Computed values

[PET-OMAD-S (machine-learned potential)] In1 Na1 Se2 (space group I4/mcm): wavenumber of the lowest-lying optical phonon at the Brillouin zone centre (negative if imaginary) = 53.52 cm⁻¹